InGaZnO4 (R3m) with Ge on 4% of the Ga sites (4.9×10²⁰ cm⁻³), crystal with Ga and Zn in separate layers, periodic array of neutral dopants, at the undoped r2SCAN lattice, no spin-orbit coupling | LAK on r2SCAN geometries (remark: not checked against measurements) | Fermi level above the conduction band edge (undoped host with as many electrons in jellium) 0.763 eV
germanium-doped Ga2O3 in the α (R-3c) phase (Ge on 3.12% of Ga sites, 1.3×10²¹ Ge atoms per cm³), periodic charge-neutral doping, pristine r2SCAN lattice constants, SOC not included | TASK on r2SCAN geometries (remark: not checked against measurements) | Fermi level above the conduction band edge (undoped host with as many electrons in jellium) 1.214 eV
tantalum-doped Ga2O3 in the α (R-3c) phase (Ta on 3.12% of Ga sites, 1.3×10²¹ Ta atoms per cm³), periodic charge-neutral dopants, lattice of the undoped crystal from r2SCAN, site point group 1, no spin-orbit coupling | LAK on r2SCAN geometries (remark: not checked against measurements; another form is close in energy, and other methods may prefer it) | Fermi level above the conduction band edge (undoped host with as many electrons in jellium) 1.261 eV
crystalline GaSb (F-43m) containing 6.25 Sn_Ga impurities per hundred Ga sites (1.1×10²¹ cm⁻³), non-SOC calculation, ordered array of charge-neutral dopants, undoped r2SCAN+rVV10 cell parameters | HSE06 on r2SCAN geometries (remark: not checked against measurements; the sampled k-points may miss some valleys) | Fermi level above the conduction band edge 0.587 eV
F-doped MgZnO2 (Pmc2₁) with 1.56% of the O sites replaced by F (6.6×10²⁰ cm⁻³), ordered alloy, periodic array of neutral dopants, site beside 2 Mg and 2 Zn, at the undoped r2SCAN lattice, site symmetry m, no spin-orbit coupling | r2SCAN (remark: not checked against measurements; another form is close in energy, and other methods may prefer it) | Fermi level above the conduction band edge 0.738 eV
InSb (space group F-43m) doped with 4.5×10²⁰ cm⁻³ S occupying 3.12% of the Sb sublattice, non-SOC calculation, ordered array of charge-neutral dopants, undoped r2SCAN+rVV10 cell parameters | r2SCAN (remark: not checked against measurements) | Fermi level above the conduction band edge (undoped host with as many electrons in rigid bands) 0.942 eV | density of states at the Fermi level (undoped host with as many electrons in rigid bands) 2.6e+21 per eV per cm³
InGaZnO4 (R3m) with Hf on 4% of the In sites (4.9×10²⁰ cm⁻³), crystal with Ga and Zn in separate layers, periodic array of neutral dopants, at the undoped r2SCAN lattice, site symmetry 3m, no spin-orbit coupling | r2SCAN (remark: not checked against measurements; another form is close in energy, and other methods may prefer it) | Fermi level above the conduction band edge (undoped host with as many electrons in jellium) 0.789 eV
InGaZnO4 (R3m) with Lu on 11.1% of the Zn sites (1.4×10²¹ cm⁻³), crystal with Ga and Zn in separate layers, periodic array of neutral dopants, at the undoped r2SCAN lattice, no spin-orbit coupling | HSE06 on r2SCAN geometries (remark: not checked against measurements) | Fermi level above the conduction band edge (undoped host with as many electrons in jellium) 1.374 eV
Se-substituted In2O3 (Ia-3, 3.12% of In atoms replaced, dopant density 9.5×10²⁰ cm⁻³), neutral dopant in a periodic supercell, site coordinated by 6 O, undoped r2SCAN lattice parameters, site symmetry 1, without SOC | TASK on r2SCAN geometries (remark: not checked against measurements; another form is close in energy, and other methods may prefer it) | Fermi level above the conduction band edge 0.990 eV
crystalline BP (F-43m) containing 6.25 Sn_B impurities per hundred B sites (2.7×10²¹ cm⁻³), periodic charge-neutral doping, pristine r2SCAN lattice constants, SOC not included | r2SCAN (remark: not checked against measurements) | Fermi level above the conduction band edge (undoped host with as many electrons in rigid bands) 0.468 eV | density of states at the Fermi level (undoped host with as many electrons in rigid bands) 9.4e+21 per eV per cm³
MgZnO2 (Pmc21) with Ce on 12.5% of the Zn sites (2.6×10²¹ cm⁻³), ordered alloy, periodic array of neutral dopants, at the undoped r2SCAN lattice, no spin-orbit coupling | r2SCAN (remark: not checked against measurements; the band is ill-defined, so it's taken as rigid; dopant states pin the Fermi level, so the carrier count is an estimate) | Fermi level above the conduction band edge 1.352 eV
ZnTe (space group F-43m) doped with 2.8×10²⁰ cm⁻³ Cl occupying 1.56% of the Te sublattice, non-SOC calculation, ordered array of charge-neutral dopants, undoped r2SCAN+rVV10 cell parameters | r2SCAN (remark: not checked against measurements; the sampled k-points may miss some valleys) | Fermi level above the conduction band edge (undoped host with as many electrons in jellium) 0.485 eV
MgZnO2 (Pmc21) with Ga on 3.12% of the Mg sites (6.6×10²⁰ cm⁻³), ordered alloy, periodic array of neutral dopants, at the undoped r2SCAN lattice, no spin-orbit coupling | TASK on r2SCAN geometries (remark: not checked against measurements) | Fermi level above the conduction band edge 0.668 eV
Ta-substituted anatase TiO2 (I41/amd) ([Ta] = 1.8×10²¹ cm⁻³, 6.25% of Ti sites), periodic charge-neutral doping, pristine r2SCAN lattice constants, SOC not included | HSE06 on r2SCAN geometries (remark: not checked against measurements) | Fermi level above the conduction band edge (undoped host with as many electrons in jellium) 0.540 eV
ZnTe (F-43m) with Al on 3.12% of the Zn sites (5.6×10²⁰ cm⁻³), periodic array of neutral dopants, at the undoped r2SCAN+rVV10 lattice, no spin-orbit coupling | LAK on r2SCAN geometries (remark: not checked against measurements; the sampled k-points may miss some valleys) | Fermi level above the conduction band edge 0.496 eV
Zn2SnO4 (P4122) doped with 1.5×10^21 cm^-3 Zr on Zn sites (6.25% substitution), neutral dopant in a periodic supercell, site coordinated by 6 O, undoped r2SCAN lattice parameters, site symmetry 2, without SOC | HSE06 on r2SCAN geometries (remark: not checked against measurements; another form is close in energy, and other methods may prefer it) | Fermi level above the conduction band edge 1.952 eV
aluminum-doped cubic-phase ZnS (F-43m) (Al on 3.12% of Zn sites, 8.0×10²⁰ Al atoms per cm³), periodic charge-neutral doping, pristine r2SCAN lattice constants, SOC not included | TASK on r2SCAN geometries (remark: not checked against measurements; the Fermi level is uncertain; the sampled k-points may miss some valleys) | Fermi level above the conduction band edge 0.857 eV
MgZnO2 (Pmc21) with F on 6.25% of the O sites (2.6×10²¹ cm⁻³), ordered alloy, periodic array of neutral dopants, site beside 2 Mg and 2 Zn, at the undoped r2SCAN lattice, site symmetry m, no spin-orbit coupling | HSE06 on r2SCAN geometries (remark: not checked against measurements; another form is close in energy, and other methods may prefer it) | Fermi level above the conduction band edge (undoped host with as many electrons in jellium) 1.692 eV
BP (F-43m) with Ge on 1.56% of the B sites (6.7×10²⁰ cm⁻³), periodic array of neutral dopants, at the undoped r2SCAN lattice, no spin-orbit coupling | TASK on r2SCAN geometries (remark: not checked against measurements) | Fermi level above the conduction band edge 0.178 eV
Zn2SnO4 (P4122) with Sb on 3.12% of the Zn sites (7.7×10²⁰ cm⁻³), periodic array of neutral dopants, site beside 4 O, at the undoped r2SCAN lattice, site symmetry 2, no spin-orbit coupling | TASK on r2SCAN geometries (remark: not checked against measurements; the Fermi level is uncertain) | Fermi level above the conduction band edge 0.727 eV
Zn2SnO4 (P4122) with a 3.12% Al fraction on the Zn sublattice (7.7×10²⁰ cm⁻³), charge-neutral periodic doping, site bonded to 6 oxygen atoms, cell fixed to the undoped r2SCAN lattice, no spin-orbit interaction | TASK on r2SCAN geometries (remark: not checked against measurements) | Fermi level above the conduction band edge (undoped host with as many electrons in jellium) 0.893 eV
H-substituted In2O3 (Ia-3, 1.04% of O atoms replaced, dopant density 4.8×10²⁰ cm⁻³), periodic charge-neutral doping, pristine r2SCAN lattice constants, SOC not included | r2SCAN (remark: not checked against measurements) | Fermi level above the conduction band edge (undoped host with as many electrons in jellium) 0.846 eV
InGaZnO4 (R3m) with V on 11.1% of the Zn sites (1.4×10²¹ cm⁻³), crystal with Ga and Zn in separate layers, periodic array of neutral dopants, at the undoped r2SCAN lattice, no spin-orbit coupling | TASK on r2SCAN geometries (remark: not checked against measurements) | Fermi level above the conduction band edge (undoped host with as many electrons in rigid bands) 1.249 eV | density of states at the Fermi level (undoped host with as many electrons in rigid bands) 2.1e+21 per eV per cm³
2H-MoSe2 (P63/mmc) with I on 6.25% of the Se sites (2.0×10²¹ cm⁻³), bulk layered crystal, periodic array of neutral dopants, at the undoped r2SCAN+rVV10 lattice, no spin-orbit coupling | r2SCAN on r2SCAN+rVV10 geometries (remark: not checked against measurements; the sampled k-points may miss some valleys) | Fermi level above the conduction band edge (undoped host with as many electrons in jellium) 0.240 eV
2H-WS2 (P63/mmc) with Cl on 2.08% of the S sites (7.7×10²⁰ cm⁻³), bulk layered crystal, periodic array of neutral dopants, at the undoped r2SCAN+rVV10 lattice, site symmetry 3m, no spin-orbit coupling | r2SCAN on r2SCAN+rVV10 geometries (remark: not checked against measurements; another form is close in energy, and other methods may prefer it) | Fermi level above the conduction band edge (undoped host with as many electrons in rigid bands) 0.159 eV | density of states at the Fermi level (undoped host with as many electrons in rigid bands) 8e+21 per eV per cm³
Zn2SnO4 (P4122) doped with 3.1×10^21 cm^-3 Ce on Zn sites (12.5% substitution), charge-neutral periodic doping, site bonded to 4 oxygen atoms, cell fixed to the undoped r2SCAN lattice, no spin-orbit interaction | LAK on r2SCAN geometries (remark: not checked against measurements) | Fermi level above the conduction band edge (undoped host with as many electrons in jellium) 1.916 eV
Si-doped GaAlAs2 (P-4m2, 1.4×10²¹ cm⁻³, 12.5% of Ga sites substituted), ordered-alloy model without spin-orbit coupling, periodic arrangement of neutral dopant atoms, undoped bulk r2SCAN cell dimensions | TASK on r2SCAN geometries (remark: not checked against measurements; the sampled k-points may miss some valleys) | Fermi level above the conduction band edge 0.558 eV
As-substituted ZnO (P63mc, Zn-site dopant fraction 2.78%, dopant concentration 1.2×10²¹ cm⁻³), neutral dopant superlattice, lattice fixed at the undoped r2SCAN value, Cs site, without SOC | LAK on r2SCAN geometries (remark: not checked against measurements; another form is close in energy, and other methods may prefer it) | Fermi level above the conduction band edge (undoped host with as many electrons in jellium) 1.185 eV
Si-doped GaAlAs2 (P-4m2, 1.4×10²¹ cm⁻³, 12.5% of Al sites substituted), ordered-alloy model without spin-orbit coupling, periodic arrangement of neutral dopant atoms, undoped bulk r2SCAN cell dimensions | TASK on r2SCAN geometries (remark: not checked against measurements; the sampled k-points may miss some valleys) | Fermi level above the conduction band edge 0.543 eV